Calculated properties

vdW-DF3-opt2 predicts that tetragonal AsRbRh (space group P4/nmm, no. 129) has an E_f of -0.50 eV atom⁻¹. DFT-r2SCAN gives cubic Ru₂TaV (space group Fm3̄m, no. 225) an E_f of -0.35 eV atom⁻¹. DFT-r2SCAN predicts that Na2PbSCl2 (space group I4/mmm) has an E_f of -1.56 eV atom⁻¹. r²SCAN+rVV10 predicts that tetragonal Cu₂GeMgSe₄ (space group I4̄, no. 82) has an E_f of -0.56 eV atom⁻¹. HSE06+D3 gives příbramite (copper antimony diselenide) an E_f of -0.26 eV atom⁻¹. When it is measured, the formation enthalpy is -98.5 kJ/mol (298 K, EMF). DFT-r2SCAN gives tetragonal HgPd₅Se (space group P4/mmm, no. 123) an E_f of -0.23 eV atom⁻¹. r²SCAN+rVV10 gives monoclinic barium squarate (space group C2/m, no. 12) an E_f of -1.27 eV atom⁻¹. r²SCAN+rVV10 predicts that monoclinic Hg₂MoO₄·H₂O (space group C2/c, no. 15) (treated as non-magnetic) has an E_f of -1.26 eV atom⁻¹. DFT-HSE06 predicts that double perovskite MgO₆Pb₂Te (space group R3̄, no. 148) has an E_f of -1.42 eV atom⁻¹. DFT-r2SCAN predicts that hexagonal AsPd₆Sb₂ (space group P6̄2m, no. 189) has an E_f of -0.39 eV atom⁻¹. DFT-HSE06 predicts that monoclinic GaLiSSe (space group Cc, no. 9) has an E_f of -1.10 eV atom⁻¹. r²SCAN+rVV10 predicts that orthorhombic AuI₃Li₂ (space group C222, no. 21) has an E_f of -0.90 eV atom⁻¹.